First-principles data

Task: estimate the PET-OMat-S (machine-learned potential) result for LaMg2As2 (No. 164).
Answer: isotropic shear modulus μ (Hill approximation) 35.72 GPa, polycrystalline Young's modulus (Hill) 90.08 GPa, C11 106.2 GPa, C12 33.93 GPa, C13 45.15 GPa and C33 104.7 GPa

Q: What does SevenNet-l3i5 (machine-learned potential) give for Al2CoLaMg (No. 123)?
A: The isotropic shear modulus μ (Hill approximation) is 31.20 GPa, the polycrystalline Young's modulus (Hill) is 82.39 GPa, the C11 is 171.3 GPa, the C12 is 32.34 GPa, the C13 is 28.59 GPa and the C33 is 166.6 GPa.

Task: estimate the PET-OMat-S (machine-learned potential) result for CaGa3 (Pm-3m).
Answer: isotropic shear modulus μ (Hill approximation) 24.66 GPa, polycrystalline Young's modulus (Hill) 60.96 GPa, C11 64.74 GPa, C12 25.36 GPa, C44 28.66 GPa and Poisson's ratio (Voigt–Reuss–Hill average) 0.236

Task: estimate the PET-MAD-S 1.6 (machine-learned potential) result for TiHfCN (No. 109).
Answer: isotropic shear modulus μ (Hill approximation) 168.1 GPa, polycrystalline Young's modulus (Hill) 405.1 GPa, C11 526.6 GPa, C12 85.92 GPa, C13 81.73 GPa and C33 507.6 GPa

Task: estimate the PET-OMAD-S+D3(BJ) (machine-learned potential) result for MgGa2Se4 (P-42m).
Answer: isotropic shear modulus μ (Hill approximation) 22.61 GPa, polycrystalline Young's modulus (Hill) 58.02 GPa, C11 69.03 GPa, C12 47.35 GPa, C13 30.62 GPa and C33 54.95 GPa

Task: estimate the PET-MAD-S 1.6 (machine-learned potential) result for Ag5BrI4 (No. 139).
Answer: isotropic shear modulus μ (Hill approximation) 10.54 GPa, polycrystalline Young's modulus (Hill) 28.81 GPa, C11 50.15 GPa, C12 29.78 GPa, C13 26.88 GPa and C33 56.31 GPa

Task: estimate the PBEsol result for HfPbK2Te4 (No. 10).
Answer: isotropic shear modulus μ (Hill approximation) 17.57 GPa, polycrystalline Young's modulus (Hill) 43.94 GPa, Poisson's ratio (Voigt–Reuss–Hill average) 0.250, longitudinal sound speed in the polycrystalline material 2.980 km s⁻¹ and polycrystalline transverse sound velocity 1.720 km s⁻¹

Q: What does PET-MAD-S 1.6 (machine-learned potential) give for PbSi3Ge4 (No. 160)?
A: The isotropic shear modulus μ (Hill approximation) is 36.14 GPa, the polycrystalline Young's modulus (Hill) is 91.51 GPa, the C11 is 115.7 GPa, the C12 is 40.06 GPa, the C13 is 35.94 GPa and the C33 is 132.0 GPa.

Task: estimate the HSE12+SOC result for Pt2RbKCs2C4 (No. 8).
Answer: isotropic shear modulus μ (Hill approximation) 15.45 GPa, polycrystalline Young's modulus (Hill) 40.63 GPa, CsRbPtC2–CsKPtC2 mixing energy (P3m1 endmembers as reference) -0.014 meV/atom, Poisson's ratio (Voigt–Reuss–Hill average) 0.315, longitudinal sound speed in the polycrystalline material 3.386 km s⁻¹ and polycrystalline transverse sound velocity 1.760 km s⁻¹

Task: estimate the MACE-MPA-0+D3(BJ) (machine-learned potential) result for AsSeI (No. 11).
Answer: isotropic shear modulus μ (Hill approximation) 10.67 GPa, polycrystalline Young's modulus (Hill) 28.25 GPa and Poisson's ratio (Voigt–Reuss–Hill average) 0.324

Q: What does Stillinger-Weber (force field) give for Zn2Cd2Se3Te (No. 160)?
A: The isotropic shear modulus μ (Hill approximation) is 30.95 GPa, the polycrystalline Young's modulus (Hill) is 79.54 GPa, the C11 is 105.8 GPa, the C12 is 41.96 GPa, the C13 is 37.50 GPa and the C33 is 109.8 GPa.

Q: What does PBEsol give for Y3MgO (No. 221)?
A: The isotropic shear modulus μ (Hill approximation) is 50.50 GPa, the polycrystalline Young's modulus (Hill) is 123.3 GPa, the C11 is 133.6 GPa, the C12 is 43.61 GPa, the C44 is 54.54 GPa and the Poisson's ratio (Voigt–Reuss–Hill average) is 0.221.

Q: What does PET-OMat-S (machine-learned potential) give for ZnPdCa4 (No. 123)?
A: The isotropic shear modulus μ (Hill approximation) is 15.13 GPa, the polycrystalline Young's modulus (Hill) is 38.09 GPa, the C11 is 55.83 GPa, the C12 is 14.18 GPa, the C13 is 16.93 GPa and the C33 is 34.32 GPa.

Task: estimate the MACE-MPA-0 (machine-learned potential) result for Zn2CaO3 (No. 71).
Answer: isotropic shear modulus μ (Hill approximation) 54.86 GPa, polycrystalline Young's modulus (Hill) 143.3 GPa, Poisson's ratio (Voigt–Reuss–Hill average) 0.306, longitudinal sound speed in the polycrystalline material 6.239 km s⁻¹, polycrystalline transverse sound velocity 3.298 km s⁻¹ and Debye characteristic temperature from elastic data 479.3 K

Task: estimate the PET-OMAD-S (machine-learned potential) result for AlCu2W (No. 123) (remark: doubtful: it relaxed to a cell whose proportions differ from the given one's by over 8%).
Answer: isotropic shear modulus μ (Hill approximation) 65.93 GPa, polycrystalline Young's modulus (Hill) 174.5 GPa, C11 269.9 GPa, C12 107.4 GPa, C13 145.5 GPa and C33 171.1 GPa

Q: What does PBEsol give for AlB3P3As (No. 6)?
A: The isotropic shear modulus μ (Hill approximation) is 96.11 GPa, the polycrystalline Young's modulus (Hill) is 230.9 GPa, the Poisson's ratio (Voigt–Reuss–Hill average) is 0.201, the empirically predicted hardness H_V is 14.51 GPa, the longitudinal sound speed in the polycrystalline material is 8.782 km s⁻¹ and the polycrystalline transverse sound velocity is 5.371 km s⁻¹.

Task: estimate the PET-OMAD-S (machine-learned potential) result for NiPtSi4 (No. 166).
Answer: isotropic shear modulus μ (Hill approximation) 25.60 GPa, polycrystalline Young's modulus (Hill) 72.61 GPa, C11 180.3 GPa, C12 126.4 GPa, C13 133.8 GPa and C33 181.2 GPa

Task: estimate the SevenNet-l3i5 (machine-learned potential) result for Ru3As10P2 (P-1).
Answer: isotropic shear modulus μ (Hill approximation) 34.34 GPa, polycrystalline Young's modulus (Hill) 93.29 GPa, highest Γ-point phonon frequency of the simulation cell 326.7 cm^-1, RuP4–RuAs4 mixing energy (P-1 endmembers as reference) 21.64 meV/atom, Poisson's ratio (Voigt–Reuss–Hill average) 0.358 and longitudinal sound speed in the polycrystalline material 4.873 km s⁻¹

Task: estimate the PET-OMat-S (machine-learned potential) result for MgHfZn (I4mm).
Answer: isotropic shear modulus μ (Hill approximation) 38.10 GPa, polycrystalline Young's modulus (Hill) 97.13 GPa, C11 106.9 GPa, C12 62.81 GPa, C13 54.51 GPa and C33 92.99 GPa

Q: What does PET-OMAD-S (machine-learned potential) give for Ca4PBiBr2 (No. 10)?
A: The isotropic shear modulus μ (Hill approximation) is 16.70 GPa, the polycrystalline Young's modulus (Hill) is 42.31 GPa, the Poisson's ratio (Voigt–Reuss–Hill average) is 0.267, the longitudinal sound speed in the polycrystalline material is 3.614 km s⁻¹, the polycrystalline transverse sound velocity is 2.039 km s⁻¹ and the Debye characteristic temperature from elastic data is 219.9 K.

Task: estimate the PET-OMAD-S (machine-learned potential) result for W3Nb (No. 225).
Answer: isotropic shear modulus μ (Hill approximation) 98.28 GPa, polycrystalline Young's modulus (Hill) 261.6 GPa, C11 392.5 GPa, C12 190.0 GPa, C44 96.36 GPa and Poisson's ratio (Voigt–Reuss–Hill average) 0.331

Q: What does PET-OMAD-S (machine-learned potential) give for Sc3In2P2N3 (No. 12)?
A: The isotropic shear modulus μ (Hill approximation) is 53.85 GPa, the polycrystalline Young's modulus (Hill) is 136.2 GPa, the highest Γ-point phonon frequency of the simulation cell is 509.3 cm^-1, the Poisson's ratio (Voigt–Reuss–Hill average) is 0.264, the longitudinal sound speed in the polycrystalline material is 5.776 km s⁻¹ and the polycrystalline transverse sound velocity is 3.269 km s⁻¹.

Q: What does PBEsol give for Cu3AuPt2 (No. 123)?
A: The isotropic shear modulus μ (Hill approximation) is 44.50 GPa, the polycrystalline Young's modulus (Hill) is 124.6 GPa, the C11 is 213.1 GPa, the C12 is 205.8 GPa, the C13 is 197.9 GPa and the C33 is 234.5 GPa.

Q: What does PET-OMAD-S (machine-learned potential) give for Ta3VNb2Ru2 (Fmmm)?
A: The isotropic shear modulus μ (Hill approximation) is 80.26 GPa, the polycrystalline Young's modulus (Hill) is 213.4 GPa, the highest Γ-point phonon frequency of the simulation cell is 256.9 cm^-1, the Ta2NbRu–V2NbRu mixing energy (P4/mmm endmembers as reference) is 30.29 meV/atom, the Poisson's ratio (Voigt–Reuss–Hill average) is 0.329 and the longitudinal sound speed in the polycrystalline material is 4.955 km s⁻¹.

Task: estimate the PBEsol result for lithium indium sulfide (LiInS2) (No. 156).
Answer: isotropic shear modulus μ (Hill approximation) 15.23 GPa, polycrystalline Young's modulus (Hill) 41.59 GPa, C11 99.24 GPa, C12 41.71 GPa and C13 25.68 GPa

Task: estimate the PBEsol result for GaAuNi2 (No. 123).
Answer: isotropic shear modulus μ (Hill approximation) 75.92 GPa, polycrystalline Young's modulus (Hill) 201.1 GPa, C11 271.7 GPa, C12 130.4 GPa, C13 166.5 GPa and C33 250.5 GPa

Task: estimate the MACE-MPA-0 (machine-learned potential) result for TiLi2TeO6 (No. 146).
Answer: isotropic shear modulus μ (Hill approximation) 27.23 GPa, polycrystalline Young's modulus (Hill) 72.66 GPa, C11 204.3 GPa, C12 82.30 GPa, C13 13.84 GPa and C33 98.85 GPa

Q: What does PBEsol give for ZnHg2MgSe4 (No. 160)?
A: The isotropic shear modulus μ (Hill approximation) is 15.90 GPa, the polycrystalline Young's modulus (Hill) is 43.30 GPa, the C11 is 77.56 GPa, the C12 is 40.93 GPa, the C13 is 36.85 GPa and the C33 is 85.31 GPa.

Task: estimate the PET-OMAD-S (machine-learned potential) result for Pt2NiTe6 (No. 148).
Answer: isotropic shear modulus μ (Hill approximation) 30.08 GPa, polycrystalline Young's modulus (Hill) 78.63 GPa, highest Γ-point phonon frequency of the simulation cell 217.5 cm^-1, PtTe2–NiTe2 mixing energy (P-3m1 endmembers as reference) 5.743 meV/atom, Poisson's ratio (Voigt–Reuss–Hill average) 0.307 and longitudinal sound speed in the polycrystalline material 3.366 km s⁻¹

Q: What does PET-OMAD-S (machine-learned potential) give for Ru5Mo2W (No. 42)?
A: The isotropic shear modulus μ (Hill approximation) is 123.7 GPa, the polycrystalline Young's modulus (Hill) is 326.1 GPa, the Poisson's ratio (Voigt–Reuss–Hill average) is 0.319, the longitudinal sound speed in the polycrystalline material is 5.981 km s⁻¹, the polycrystalline transverse sound velocity is 3.087 km s⁻¹ and the Debye characteristic temperature from elastic data is 426.0 K.

Task: estimate the PET-MAD-S 1.6 (machine-learned potential) result for MgSr2Sb2 (No. 36).
Answer: isotropic shear modulus μ (Hill approximation) 21.00 GPa, polycrystalline Young's modulus (Hill) 51.70 GPa, Poisson's ratio (Voigt–Reuss–Hill average) 0.231, longitudinal sound speed in the polycrystalline material 3.730 km s⁻¹, polycrystalline transverse sound velocity 2.206 km s⁻¹ and Debye characteristic temperature from elastic data 224.4 K

Task: estimate the SevenNet-0 (machine-learned potential) result for Sn2AlCuO6 (No. 146).
Answer: isotropic shear modulus μ (Hill approximation) 62.41 GPa, polycrystalline Young's modulus (Hill) 163.8 GPa, C11 273.0 GPa, C12 137.3 GPa, C13 82.99 GPa and C33 193.9 GPa